Formula & Symmetry & Case & Method & Remark & Result \\
\hline
V3CrB8 & #191 & - & GGA-PBEsol & - & elastic constant C13 140.9 GPa; elastic constant C33 437.7 GPa; elastic constant C44 224.0 GPa; highest zone-centre vibration of the computed cell 951.9 cm⁻¹; largest spin moment on one atom 0.909 μB; energy of mixing from VB2 and CrB2 in the P6/mmm structure -3.675 meV/atom \\
SrPb4S5 & #71 & - & GGA-PBEsol & - & volume 25.9 Å³/atom \\
tetragonal zircon BiVO4 & #141 & - & HISS & - & lowest optical phonon at the zone centre (negative if imaginary) 49.02 cm⁻¹ \\
CuCNSe & #186 & - & r2SCAN+D3(BJ) & doubtful & electron effective mass 0.98 m_e \\
Sc2HfSe4 & #65 & - & GGA-PBEsol & - & formation energy -1.60 eV/atom \\
Ba2AuAs & #166 & - & PBEsol+SOC & doubtful: it includes the strain energy of another functional's geometry & formation energy -0.83 eV/atom \\
Cd2GaBiO6 & R3 & - & MACE-MPA-0 (machine-learned potential) & - & formation energy -1.30 eV/atom \\
VWP2 & #164 & - & PBEsol+DMFT & - & largest lasting moment of a d shell in the paramagnet 0.183 μB; largest instantaneous moment of a d shell 1.845 μB; mass enhancement of the quasiparticles 1.164 \\
2H-SnS2 & - & +2.25% shear strain between [1-100] and [0001] & LDA & - & energy relative to the unstrained cell 0.376 meV/atom; shear stress 0.246 GPa \\
Ni3Zn3Ga & #166 & - & HSE & without LO-TO splitting & highest zone-center phonon 277 cm-1 \\
MnP-type PtGe & Pnma & +3% biaxial strain in the (001) plane, other dimensions held & r2SCAN+D3(BJ)-ATM & - & density of states within about 0.2 eV of the Fermi level 0.242 states/eV per atom; energy relative to the unstrained cell 31.00 meV/atom; mean in-plane stress, positive in tension 9.314 GPa \\
Ta2Rh & #140 & - & r²SCAN & - & density 15.16 g/cm³; mean distance to the nearest neighbour 2.661 Å; lattice constant a 6.275 Å; lattice constant c 5.174 Å; mean distance from the Rh site to its 10 nearest neighbours 2.675 Å \\
PdPt3S8 & #164 & - & r2SCAN+rVV10 & doubtful: it includes the strain energy of another functional's geometry & formation energy -0.47 eV/atom \\
NiPt3As8 & #148 & - & GGA-PBEsol & - & calculated band gap 0.00 eV \\
NaCa2AsO & #123 & - & GGA-PBEsol & - & elastic constant C13 19.97 GPa; elastic constant C33 132.4 GPa; elastic constant C44 41.28 GPa; Poisson's ratio (Hill average) 0.188; longitudinal speed of sound in a polycrystal 6.136 km/s; transverse speed of sound in a polycrystal 3.803 km/s \\
HfPt2Cu & #123 & - & optB88-vdW & - & formation energy -0.76 eV/atom \\
InB3As4 & #115 & - & HSE & - & calculated smallest direct gap 0.717 eV \\
C49 TiSi2 & - & -1% biaxial strain in the (100) plane & HSE & - & lowest optical phonon at the zone centre (negative if imaginary) 199.7 cm⁻¹ \\
LaYSeS & #160 & - & LDA & - & formation energy -2.16 eV/atom \\
BaNi2Cd & R-3m & - & rMS-RPBEl & - & density of states within about 0.2 eV of the Fermi level 0.667 states/eV per atom; mean Fermi velocity 4.572 10⁵ m/s \\
ScHfZnCd & P4mm & - & r²SCAN & - & volume 19.6 Å³/atom \\
KHS & #11 & - & SevenNet-l3i5 (machine-learned potential) & - & volume 24.1 Å³/atom \\
LuYTa2O8 & #3 & - & GGA-PBEsol & - & static dielectric constant 17.2 \\
Sr2ZnGa3 & #25 & - & r²SCAN & - & formation energy -0.50 eV/atom \\
KAsF4 & #5 & +1.5% biaxial strain in the (001) plane & r²SCAN & - & energy relative to the unstrained cell 0.702 meV/atom; mean in-plane stress, positive in tension 0.430 GPa \\
In3Ga5Se5S3 & #156 & at 1 GPa & HSE06+D3(BJ) & - & volume 23.5 Å³/atom \\
Sc2AsSe & #59 & - & GGA-PBEsol & - & volume 19.8 Å³/atom \\
TiNiP & #194 & - & PET-OMat-S (machine-learned potential) & - & formation energy -0.91 eV/atom \\
RbCsMgBrCl3 & #107 & +3% biaxial strain in the (001) plane, other dimensions held & HSE & - & calculated band gap 5.55 eV \\
NaLiScMnSe4 & #10 & - & GGA-PBEsol & - & energy of mixing from Li2ScMnSe4 and Na2ScMnSe4 in the P2/m structure 22.91 meV/atom; Poisson's ratio (Hill average) 0.280; longitudinal speed of sound in a polycrystal 4.238 km/s; transverse speed of sound in a polycrystal 2.342 km/s; elastic Debye temperature 283.8 K \\
CuGaSn2O6 & #146 & - & GGA-PBEsol & - & bulk modulus 157 GPa \\
TiSi & #123 & - & LDA & - & density of states within about 0.2 eV of the Fermi level 0.490 states/eV per atom; mean Fermi velocity 5.095 10⁵ m/s \\